Computed values

We ran r2SCAN meta-GGA on Hf on the Si site paired with P on the Si site (Hf_Si–P_Si) in beta-Si3N4 (charge -3, C1 symmetry, atom: the defect's P, with 2 N as neighbours) (remark: further local modes may be missing) and found that its highest local vibrational mode (LVM) frequency with only this atom allowed to move is 413 cm⁻¹, its Einstein-oscillator wavenumber ν̃_E for one atom vibrating along its second-stiffest axis in an otherwise rigid lattice is 360 cm⁻¹ and its lowest vibrational wavenumber from the single-atom partial Hessian (all other atoms frozen) is 279 cm⁻¹.
We ran r2SCAN meta-GGA on the Si self-interstitial (Si_i) in Si (charge 0, Cs but nearly C2v symmetry, atom: the defect's Si, with 6 Si as neighbours) (remark: the structure may be metastable in r2SCAN) and found that its highest local vibrational mode (LVM) frequency with only this atom allowed to move is 375 cm⁻¹, its Einstein-oscillator wavenumber ν̃_E for one atom vibrating along its second-stiffest axis in an otherwise rigid lattice is 273 cm⁻¹, its lowest vibrational wavenumber from the single-atom partial Hessian (all other atoms frozen) is 219 cm⁻¹ and its largest wavenumber from the one-atom partial Hessian (rest of the 64-site supercell frozen, one k-point) is 382 cm⁻¹.
When Sn on the Hf site paired with the O self-interstitial (Sn_Hf–O_i) in monoclinic HfO2 (charge +2, C1 symmetry, atom: the defect's O, with 2 O and 2 Hf as neighbours) is calculated with r2SCAN meta-GGA, the highest local vibrational mode (LVM) frequency with only this atom allowed to move is 635 cm⁻¹, the Einstein-oscillator wavenumber ν̃_E for one atom vibrating along its second-stiffest axis in an otherwise rigid lattice is 492 cm⁻¹ and the lowest vibrational wavenumber from the single-atom partial Hessian (all other atoms frozen) is 350 cm⁻¹.
We ran r2SCAN meta-GGA on H in an interstitial position paired with H in an interstitial position (H_i–H_i) in monoclinic ZrO2 (charge 0, C1 symmetry, atom: the other of the defect's two H, with 1 H and 2 Zr as neighbours) and found that its highest local vibrational mode (LVM) frequency with only this atom allowed to move is 3049 cm⁻¹, its Einstein-oscillator wavenumber ν̃_E for one atom vibrating along its second-stiffest axis in an otherwise rigid lattice is 1201 cm⁻¹ and its lowest vibrational wavenumber from the single-atom partial Hessian (all other atoms frozen) is 617 cm⁻¹.